CePtSi3 (I4mm): calculated and measured properties

Band gap: calculated: r2SCAN meta-GGA 0.00 eV | expt.: 0 eV (BaNiSn3 type, a metal, no gap)